Computed values

When the band of the O-H stretch of weakly hydrogen-bonded OH bonded to three La (one mode per cell) at the reacting site after the step O-H* + SiMe3(NMe2) → O-SiMe3* + HNMe2 on hydroxylated hexagonal La2O3(0001), with 10.0 OH per nm² (1.2 nm² cell) is calculated with rev-vdW-DF2 (remark: one of several forms of this termination; the product may have lower forms), the mean length of the bonds involved in the stretch is 0.973 Å. We ran PBEsol ΔSCF on HSE06 geometries on an N atom (bonded to 3 Si at 1.69 to 1.79 Å; 4.5 Å from the defect's centre; 0.7 Å into the amorphous Si2N2O from the interface) at an N vacancy (charge -1; 3.2 Å into the amorphous Si2N2O from the interface) in a stack of Si2N2O on Si(001) (remark: atoms' shifts narrowly missed their lab check; one small model of the interface) and found that its N 1s binding energy shift relative to the average inside the defect-free amorphous Si2N2O is -0.59 eV, its initial-state term of the N 1s XPS chemical shift, measured from the mean peak position within the amorphous Si2N2O layer of the model without the defect is -0.27 eV and its final-state shift ΔEFS(N 1s) vs. the mean line inside a-Si2N2O without the defect is -0.32 eV. When an O vacancy near the interface of Al2O3 on As-terminated In0.5Ga0.5As(001) (1.8 Å into the amorphous Al2O3 from interface 1, the upper As-terminated (001) face of In0.5Ga0.5As against Al2O3, at a site bonded to 4 Al) is calculated with HSE06 (remark: one site in one model; one charge is only metastable; the carrier is trapped on other atoms nearby; this method missed its lab check), the vertical charge transition level above the In0.5Ga0.5As VBM (charge +1 → 0) is 0.24 eV, the E_relax after vertical transition (+1 → 0) is 0.55 eV and the mass-weighted displacement ΔQ between charge states +1 and 0 is 6.5 amu^½ Å. We ran ωB97M-V//ωB97X-D3(BJ) on the homogeneous gas-phase protolytic reaction between SiH2I2 and CH3CH2OH producing SiHI2OCH2CH3 and H2 and found that its ratio of the Eckart tunneling-corrected to the uncorrected rate constant for the highest TS at 100 °C is 4.6, its ratio of the Eckart tunneling-corrected to the uncorrected rate constant for the highest TS at 200 °C is 2.3, its ratio of the Eckart tunneling-corrected to the uncorrected rate constant for the highest TS at 300 °C is 1.7 and its ratio of the Eckart tunneling-corrected to the uncorrected rate constant for the highest TS at 400 °C is 1.5. We ran rev-vdW-DF2 on an ordered monolayer of the carboxylic acid C7H6O2 (R-COOH → RCOO* + H*, R = phenyl, H* on a surface anion) on uncovered β-Ga2O3 (010) surface (4.37 molecules per square nanometre, with 3 in the computational cell) (remark: not checked against measurements; the uncoated surface has a lower, rebuilt form) and found that its energy of reaction per attached molecule starting from the unfunctionalised substrate and the gas (negative if downhill) is -2.67 eV and its reaction energy per unit area relative to the uncoated surface and gas-phase molecules (negative = favorable) is -11.7 eV/nm². We ran DD-r2SCAN on a zirconium–hydrogen defect pair (Zr_Si–H_i) in alpha-quartz silica (space group P3_221) (energetically preferred configuration in each charge state) (remark: not checked against measurements) and found that its algebraically smallest eigenvalue of Pij, the elastic dipole tensor, in the +1 charge state with EF at the valence-band edge (positive if the crystal expands) is -1.6 eV, its second-largest principal value of the elastic dipole tensor Pij at q = +1 with the Fermi level at the valence band edge (positive sign for expansion) is 4.3 eV and its most positive principal value of the elastic dipole tensor for charge state +1, Fermi level pinned at the VBM (positive for an expansive defect) is 9.5 eV. When the gas-phase protolysis Ta(CH3O)2Cl3 + CH3OH → Ta(CH3O)3Cl2 + HCl is calculated with ωB97X-D3(BJ), the ΔS‡(298 K, 1 bar) relative to separated reactants on the singlet surface is -160.5 J/(mol K) and the zero-point energy correction to the activation enthalpy from separated reactants (singlet pathway) is -7.8 kJ mol⁻¹. We ran r2SCAN on HSE06 geometries on rhodium in an interstitial position in gallium nitride (charge 0, spin 1/2, about C1 symmetry, nucleus: Ga with 3 N at 1.87 to 2.23 Å and 1 Rh at 2.21 Å, 2.21 Å from the atom with the most spin) and found that its ⁶⁹Ga nuclear quadrupole coupling eQV_zz/h is 76.4 MHz and its local spin population from Voronoi analysis is 0.006 electrons. We ran r2SCAN-D4//ωB97X-D3(BJ) on the gas-phase oxidative addition NbHCp2 + CH3OH → NbH2(CH3O)Cp2 (remark: the same calculation in ωB97M-V missed its lab check on transition metals' reaction enthalpies; the path may end in a higher isomer of the product) and found that its molar reaction enthalpy ΔrH at T = 298 K is -107.1 kJ mol⁻¹. When Si3H8* → SiH3SiHSiH3* + H* on Si-terminated C54-TiSi2(111) with preadsorbed CH3CH(CH3)O at 4.4 nm⁻² (surface cell area 1.36 nm²) is calculated with harmonic transition-state theory on rev-vdW-DF2 (remark: this method missed its lab check on clean surfaces' barriers; the layer has a lower arrangement that the search missed; the surface itself rearranges; counts from the reactant's rearranged layer; the top may be too high, as its layer is in a higher form than the reactant's; the search may have missed a lower arrangement of the layer), the log10 of the reactive uptake coefficient at 300 °C, excluding site blocking by the layer is -21.3. We ran rev-vdW-DF2 on AlH(CH3)2 adsorbed on Al-terminated RuAl(100) precovered with 1.9 PF3 per nm² (1.07 nm² cell) (remark: this method missed its lab check on clean surfaces; it may split as it lands) and found that its binding energy to the surface (negative if bound) is -2.16 eV and its adsorption energy difference from the bare surface (positive if weaker) is -0.17 eV. When a free-standing (101) film of 6 cation layers cut from tetragonal (P42/nmc) Hf0.5Zr0.5O2 (indexed on a 3.6 × 3.6 × 5.2 Å cell, Hf and Zr in alternate planes, 1×2 cell, bare, doped with 1 Si for Hf per 90 Å² cell, dopants in the outermost cation layer at the face with the lower vacuum level before doping) is calculated with r2SCAN+rVV10 (remark: this method missed its lab check), the E_seg(Si) relative to a mid-film site (negative means segregation is preferred) is -0.240 eV per Si. When the reaction GaCH3(g) + H* → GaH(CH3)* (insertion in a surface bond) at a surface N atom on hydrogen-terminated AlN(000-1) surface (H coverage of 3/4 monolayer, surface supercell of 1.00 nm²) is calculated with transition-state theory on rev-vdW-DF2//r2SCAN+rVV10 (remark: not checked against measurements), the log rate (base 10, s⁻¹ per free site) with the gas at 1 Torr as the initial state, at 1100 °C is 2.6, the log rate (base 10, s⁻¹ per free site) with the gas at 1 Torr as the initial state, at 1350 °C is 2.7, the log rate (base 10, s⁻¹ per free site) with the gas at 1 Torr as the initial state, at 1600 °C is 2.7, the log10 k (s⁻¹) for barrier crossing from the adsorbed state, 1100 °C is 9.6, the log10 k (s⁻¹) for barrier crossing from the adsorbed state, 1350 °C is 10.2 and the log10 k (s⁻¹) for barrier crossing from the adsorbed state, 1600 °C is 10.6. When an O atom (bonded to 1 Ga and 2 Zn; 3.94 Å from the defect) at an O vacancy holding one H (charge +1; as H on metal; the missing O was bonded to 1 Ga and 2 Zn; nearest metals Zn at 1.8 Å, Ga at 1.8 Å, Ga at 2.8 Å, Zn at 2.9 Å and Zn at 3.4 Å) in a-In–Ga–Zn–O with cation ratio In:Ga:Zn = 1:3:6 is calculated with LAK on r2SCAN geometries (remark: such values missed their lab check; a learned potential made the glass; the sign means little, as η is near 1), the NQCC C_Q for ¹⁷O is -3.91 MHz. When wurtzite Zn0.67Mg0.33O(0001) sandwiched between short-circuited W-terminated WN(0001) electrodes (t = 8 cation planes, ordered alloy with the scarcer cation in zigzag chains, WN (NiAs structure) with in-plane lattice set to the film's, uniformly polarized) is calculated with r2SCAN+rVV10 (remark: not checked against measurements), the minor principal strain imposed on the electrode to fit the film (positive in tension) is -0.8 % and the maximum principal strain of the electrode matched to the film (tensile positive) is -0.8 %. We ran RPBE ΔSCF on r2SCAN+rVV10 geometries on an F atom (bonded to 2 Cu of the surface; one of 2 alike) of reacted XeF2 (split into Xe (on Cu) and 2 × F (on Cu)) on bare Cu(100) (coverage 0.99 per nm²) (remark: not checked against measurements; other products may be lower) and found that its F 1s binding energy shift relative to F bonded to Xe in gas-phase XeF2 (work function of the adsorbate-free surface added) is -4.04 eV. We ran HSE06 ΔSCF on r2SCAN+rVV10 geometries on a surface Hf atom (bonded to 7 O, and to N of the adsorbate; 1.9 Å below the adsorbate-free surface's top heavy atom) beside reacted W(NtBu)2(NMe2)2 (turned into C12H31N4OW (with OH from the slab, on Hf and O)) on hydroxylated monoclinic HfO2(-111), with 2.3 terminal OH and 2.3 bridging OH per nm² (coverage 0.57 per nm²) (remark: its lab check passed, but had no case like this; its calibration, in a metal, may not carry over; other products may be lower; less sure for a transition metal in a compound) and found that its binding energy Eb of the hafnium 4f7/2 level with respect to the vacuum level of the surface without adsorbates (calibrated to one measured line) is 21.48 eV. We ran r2SCAN+rVV10 on rescaled r2SCAN geometries on one C atom captured by the N monovacancy in divanadium nitride (space group P-31m) (most stable of the inequivalent N sites, C next to 6 V, N vacancy formation counted, references diamond and pure N) (remark: not checked against measurements) and found that its dissolution energy neglecting zero-point vibrations is 1.46 eV. We ran r2SCAN+rVV10 on the reaction SnCl4(g) → SnCl3* + Cl* (dissociative adsorption) at the two atoms of one dimer (bare Ge and bare Ge) on otherwise H-covered Ge(001)-2×1 (2.56 nm² cell) and found that its ΔE_ZPE of the product state, referenced to the separated reactants is 0.02 eV. When an ordered monolayer of the aminosilane C22H49NSi (O-H* + R-SiMe2(NMe2) → O-SiMe2R* + HNMe2, R = octadecyl) on Si(111), with one OH on each top Si atom (2.23 molecules per square nanometre, with 2 in the computational cell) is calculated with r2SCAN+rVV10 on rev-vdW-DF2 geometries (remark: not checked against measurements), the energy of reaction per attached molecule starting from the unfunctionalised substrate and the gas (negative if downhill) is -2.03 eV. When the gas-phase dissociative ionization e⁻ + CrO2Et2 → CrO2Et + C2H5⁺ + 2 e⁻ is calculated with PBE0-D3(BJ)//ωB97X-D3(BJ) (remark: not checked against measurements; the double hybrid and the other functionals disagree), the thermodynamic threshold (T = 0 K) is 9.93 eV. We ran HSE06 on C on O's site next to C on O's site in alpha-Al2O3 (space group R-3c) (charge +1, spin 1/2, about C1 symmetry, nucleus: O with 4 Al at 1.84 to 1.98 Å, 3.74 Å from the atom with the most spin) and found that its isotropic ¹⁷O hyperfine constant A_iso is -16.8 MHz, its ¹⁷O anisotropic hfi parameter (A∥ − a)/2 is -3.21 MHz, its nuclear quadrupole coupling constant of ¹⁷O is 2.63 MHz, its electric field gradient asymmetry parameter is 0.42, its local spin population from Voronoi analysis is 0.021 electrons and its s contribution to the site's PAW-sphere spin magnetisation is 0.002 electrons. When a Ga atom (with a share of the trapped electrons; neighbours O at 1.89, 1.93 and 1.98 Å; nearest metal Ga at 2.54 Å; 1.55 Å from the defect) at an O vacancy (charge 0; the missing O was bonded to 2 Ga and 1 Zn; nearest metals Ga at 1.5 Å, Ga at 1.7 Å, Zn at 2.5 Å, Ga at 3.5 Å and Ga at 3.8 Å) in a-GaZnO (Ga:Zn = 1:1) is calculated with r²SCAN (remark: a learned potential made the glass), the gain ΔNs in sphere-integrated s-state occupation, referenced to the same atom in the defect-free system is 0.12. We ran BEEF-vdW on rescaled rev-vdW-DF2 geometries on outward O diffusion at Pd(100) (1.6 × 10¹⁴ O atoms/cm², migration from the most favorable site 2.15–4.3 Å deep to the most favorable one no deeper than 2.15 Å) (remark: not checked against measurements; not the effective barrier, as the route passes a lower minimum that would trap the atom) and found that its ETS − EIS without zero-point energy is 0.67 eV.